DFT results

According to one-shot HSE06 on r2SCAN+rVV10 orbitals and geometries, a freestanding (111)-oriented monoclinic ZrO₂ (P21/c) thin film with a thickness of 6 cation layers (bare, doped with 2 La for Zr and 1 O vacancy per 49 Å² cell, dopants in the outermost cation layer) (remark: not checked against measurements; the k-mesh can miss a band edge) has an ionisation energy at the face closer to the dopants of 7.16 eV, an ionization potential on the side away from the dopants of 7.69 eV, an electron affinity of the surface near the dopants of 1.90 eV, an electron affinity of the far surface of 2.43 eV and a calculated band gap (counting any surface states) of 5.3 eV.
According to r2SCAN+rVV10, the reaction O-H* + Ti(NEtMe)4 → O-Ti(NEtMe)3* + HNEtMe (first ligand exchange) on hydroxylated anatase TiO₂(001) (4.7 terminal OH nm⁻²) (1.28 nm² cell) has a r(Ti-O), bond formed, in the product geometry of 1.93 Å.
At the r2SCAN+rVV10//rev-vdW-DF2 level, SiH₃CH₃(ads) on Si-terminated t-WSi₂(112) (O precoverage = 12.9 nm⁻²) (1.24 nm² cell) (remark: the same calculation in rev-vdW-DF2 missed its lab check on clean surfaces; the surface itself rearranges; may include a further rebuilding of the surface; it binds differently on the clean surface) shows a shift in adsorption energy vs. the clean surface (positive if weaker) of -0.32 eV.
According to HSE06 ΔSCF on r2SCAN+rVV10 geometries, an N atom (in C6H18N3Ti; bonded to 2 C and Ti; one of 3 alike) of the adsorbed product of the step O-H* + Ti(NMe2)4 → O-Ti(NMe2)3* + HNMe2 on Si₀.₅Ge₀.₅(100) passivated with OH on the Si end and H on the Ge end of every dimer, switching sides from one dimer to the next in the row (coverage 0.82 per nm²) (remark: not checked against measurements; one random arrangement of the alloy; the product may have lower forms) has a N 1s core-electron binding energy shift ΔCEBE relative to N with 2 C and Ti as bonded neighbours in Ti(NMe2)4 vapour of -0.48 eV.
At the r2SCAN with a full core hole level, an O atom (neighbours Ga at 1.91 Å (which has 4 O), Ga at 1.93 Å (5 O), Ga at 2.24 Å (5 O), Ga at 2.27 Å (5 O); 1.55 Å from the defect) at an O vacancy (charge +2; the missing O was bonded to 3 Ga; nearest metals Ga at 1.7 Å, Ga at 2.0 Å, Ga at 2.8 Å, Ga at 3.3 Å and Ga at 3.3 Å) in amorphous Ga₂O₃ (1 eV broadening, energy scale calibrated to ZnO's measured peak) (remark: not checked against measurements; a learned potential made the glass; includes a lasting rearrangement of the glass) shows a σ_peak (O K-edge absorption, 1st of 3 peaks) of 1.54 Mb, an O K-edge XAS peak cross-section (peak 2 of 3) of 0.89 Mb and an O K-edge XANES peak cross-section (peak 3 of 3) of 0.96 Mb.
According to HSE, the gallium-carbon pair (GaZr–CO) in monoclinic ZrO₂ (#14) (charge +2, spin 1/2, on the O site with 3 Zr at a mean 2.09 Å, about C1 symmetry, nucleus: Zr with 7 O at 2.05 to 2.30 Å, 3.47 Å from the atom with the most spin) (remark: the isotropic part is numerically unsure by about 3 MHz; the isotropic part lacks core polarization) has a ⁹¹Zr Fermi contact term A_iso of -13.1 MHz.
At the HSE06 ΔSCF level, an Al atom (bonded to 4 O at 1.70 to 1.84 Å; 2.6 Å from the defect's centre; 4.4 Å into the amorphous Al2O3 from the interface) at an O vacancy (charge +2; 5.1 Å into the amorphous Al2O3 from the interface) in a stack of a-HfO₂ on a-Al₂O₃ (remark: atoms' shifts narrowly missed their lab check; one small model of the interface; includes a wider rearrangement of the stack; the frozen core made Al's shifts 12% off in test molecules) shows an Al 2p chemical shift from the average binding energy in the bulk-like region of the amorphous Al₂O₃ in the absence of the defect of 1.40 eV.
According to r²SCAN, P on Si's site next to Ti on Si's site in 4H-SiC (P63mc) (4H polytype, charge 0, C1 symmetry, local vibrational mode: the only one, mostly of atoms other than the defect's P, in a phonon gap) (remark: its lab check passed, but had no case like this) has a harmonic wavenumber of 672 cm^-1 and a harmonic LVM frequency ω with ¹³C instead of ¹²C at one C neighbor 1.76 Å from the defect P atom of 655 cm^-1.
According to LAK on r2SCAN geometries, an O atom (bonded to 5 Zn; 3.83 Å from the defect) at interstitial H (charge +1; as a hydroxyl; nearest metals Zn at 2.4 Å, Zn at 2.6 Å, Zn at 2.6 Å, Zn at 2.8 Å and Zn at 2.9 Å) in a-In-Zn-O (cation ratio In:Zn = 1:5) (remark: such values missed their lab check; a learned potential made the glass; includes a lasting rearrangement of the glass) has a C_Q(¹⁷O) of 1.26 MHz.
According to ωB97M-V/C-PCM//B3LYP-D4, H₃O⁺-mediated Mo–O bond hydrolysis in MoO₂(OH)–OMoO₂OH (MoO₃ cluster model) in aqueous solution (2 further explicit waters, etchant at 1 mol/L, hydrolysis) (remark: this method missed its lab check; the metal has fewer neighbors than in many solids, so may react far more easily than its film; the metal may hold too few waters; ωB97M-V's barriers on metals are below measured ones; forms with a further bridge, which can be much lower, were left out) has a ΔG‡ at 25 °C (maximum rise in G from the reactants or any prior minimum) of 33.1 kJ mol⁻¹ and a per-bond log10 TST rate (rate in s⁻¹) for 1 M etchant at T = 25 °C of 7.0.
According to GGA-PBEsol, the band of the C-O stretch of CO bonded to Mo (the higher in wavenumber of 2 such; one mode per cell) at the reacting site after the step Mo(CO)6 → Mo(CO)5* + CO* on bare Cu(111) (0.9 nm² cell) (remark: not checked against measurements; the product may have lower forms) has an IR intensity per cell with the field normal to the surface of 610 km/mol.
According to r2SCAN+rVV10, a CuInP2S6-type monolayer of CuAlP2S6 (relaxed from a polar start, dipole pointing up) (remark: not checked against measurements; another form is lower than the polar one) has a thickness measured from the bottom atomic plane to the top atomic plane of 3.21 Å, a 2D sheet polarization normal to the plane (positive toward the top) of 5.67 pC/m and a change in electrostatic potential from the vacuum below to the vacuum above of 0.640 V.
At the LC-ωPBE-D3(BJ)/SMD//B3LYP-D4 level, the aqueous reaction NH2OH + SiH(SiH3)2(OSiH3) → SiH(ONH2)(SiH3)(OSiH3) + SiH4 (undissociated molecules at 1 mol/L in pure water, no explicit solvent) (remark: checked against only a few measurements) shows a Gibbs free energy change for the reaction at 25 °C of -85.0 kJ mol⁻¹.
According to rev-vdW-DF2, the band of the Si-O stretch of OH bonded to Hf and Si (mixed with the torsion of OH bonded to Si; 2 modes per cell) at the reacting site before the step Hf-O-H* + AlMe3 → Hf-O-AlMe2* + CH4 (earlier: HfCl4 binds at O-H and loses Cl as HCl, then H2O replaces the grafted group's Cl with OH, releasing HCl (three times)) on hydroxylated (101) face of α-cristobalite SiO₂ with 4.9 OH nm⁻² present as single silanols (1.6 nm² cell) has an average bond length for the stretching mode of 1.682 Å.
At the ωB97X-D3(BJ) level, an intermediate of the gas-phase ligand exchange Ru(acac)2(CO)2 + AlH3 → RuH(acac)(CO)2 + AlH2(acac) (singlet, with both the old and the new bonds; acac: acetylacetonate) shows a Ru–O distance (bond broken in the reaction) of 2.11 Å, a Mayer bond index of the Ru-O bond that the reaction cleaves of 0.31, an Al–H distance (bond broken in the reaction) of 1.78 Å, a Mayer bond index of the Al-H bond that the reaction cleaves of 0.34, a separation of the ruthenium and hydrogen atoms between which the reaction forms a bond of 1.63 Å and a MBO of the Ru–H bond that forms in the reaction of 0.60.
At the r²SCAN level, Be on B's site next to C on B's site in BN (F-43m) (charge 0) shows a ⟨q_Bader⟩ over 3 B atoms at 3.4 Å from the defect centre of 2.20 e and a QTAIM charge of a single B atom 3.8 Å away from the defect centre of 2.20 e.
According to HSE06 ΔSCF on r2SCAN geometries, an In atom (with a share of the trapped electrons; neighbours O at 2.16, 2.16, 2.22 and 2.35 Å; nearest metal Ga at 2.66 Å; 5.17 Å from the defect) at interstitial H (charge -1; as a hydroxyl; nearest metals Ga at 2.5 Å, In at 2.7 Å, Ga at 2.7 Å, Ga at 2.9 Å and Ga at 2.9 Å) in a-In-Ga-O (cation ratio In:Ga = 1:5) (remark: not checked against measurements; a learned potential made the glass; metals trap two of the electrons, and in HSE06 such forms are almost never as stable as charge +1; without the cell's charged background, about 0.2 eV higher per unit of positive charge) has a ΔBE(In 3d) relative to the In mean in the defect-free film of -0.43 eV.
At the DD-PBE0 on HSE06 geometries level, Si on Hf's site next to Si on Hf's site in monoclinic HfO2 (P21/c) (charge +1, spin 1/2, about C1 symmetry, nucleus: Hf with 7 O at 2.01 to 2.27 Å, 2.27 Å from the atom with the most spin) shows a ∫(ρ↑ − ρ↓) dV over the atom's Voronoi cell of -0.013 electrons.
According to ωB97X-D3(BJ), the post-reactive complex in the gas-phase reaction of RuHCl₃ with H₂ to give RuH₂Cl₂ and HCl (singlet) (remark: a ground state's spin is unsure) has a S_rel (298 K, 1 bar, separated reactants as zero) of -96.7 J/(mol K).
At the r2SCAN on r2SCAN+rVV10 geometries level, a Cl atom (bonded to W, and to Si of the surface; one of 2 alike) of intact adsorbed WOCl4 on bare CoSi₂(111) slab whose topmost trilayer is Si–Co–Si (coverage 0.91 per nm²) (remark: partly dissociated, with a bond stretched by over 18%; at best metastable, as a reacted form is lower) shows a Q_Bader of Cl (ground state) of -0.61 e, a Bader charge of Cl with the core hole (hole charge included) of -0.04 e, a Bader electrons gained by the adsorbate upon core-hole creation (overestimates the charge transfer) of 0.60 and a max–min spread in initial-state Cl 2p3/2 chemical shifts among like atoms of 0.32 eV.
At the ωB97M-V//ωB97X-D3(BJ) level, the gas-phase dissociative ionization e⁻ + V(tBu)Cl3 → V(tBu)Cl2⁺ + Cl + 2 e⁻ (remark: not checked against measurements) shows a reaction threshold energy from thermochemistry at 0 K of 11.25 eV.
According to TASK on r2SCAN geometries, InGaZnO4 (R3m) with Sc on 6.25% of the Zn sites (7.7×10²⁰ cm⁻³) (crystal with Ga and Zn in separate layers, periodic array of neutral dopants, at the undoped r2SCAN lattice, no spin-orbit coupling) (remark: the same calculation in HSE06 missed its lab check) has a Burstein–Moss shift of the undoped host at the same electron concentration in the rigid-band approximation of 0.922 eV, a m*_opt (undoped host, rigid bands, same electron concentration) of 0.402 m_e and an unscreened plasmon energy of the undoped host at matched electron density in the rigid-band approximation (RBA) of 1.62 eV.
According to r2SCAN+rVV10//rev-vdW-DF2, the reaction Al(C2H5)3* → Al(C2H5)2* + C2H5* on Al-terminated RuAl(100) precovered with 1.9 chd per nm² (1.61 nm² cell, chd: 1,3-cyclohexadiene) (remark: the same calculation in rev-vdW-DF2 missed its lab check on clean surfaces' barriers; the barrier may be too high, as the path starts above the reactants' lowest state; the clean surface's cell may differ in width) has a transition-state energy relative to that on the clean surface, both referenced to the gas phase of 0.37 eV.
According to HSE, F on O's site next to F on O's site in theta-Al2O3 (C2/m) (charge -1, spin 1/2, on the O site with 3 Al at a mean 1.83 Å and the O site with 3 Al at a mean 1.79 Å, about C1 symmetry, nucleus: Al with 3 O at 1.79 to 1.85 Å and 1 Al at 2.46 Å, 2.46 Å from the atom with the most spin) has a ²⁷Al quadrupolar coupling constant of 12.9 MHz, a quadrupolar asymmetry parameter η_Q of 0.77, a ∫(ρ↑ − ρ↓) dV over the atom's Voronoi cell of 0.158 electrons, a N_s↑ − N_s↓ in the atom's PAW sphere of 0.028 electrons, a l = 1 component of the spin population in the atom's PAW sphere of 0.033 electrons and an atomic d spin population ρ_d (PAW sphere) of 0.013 electrons.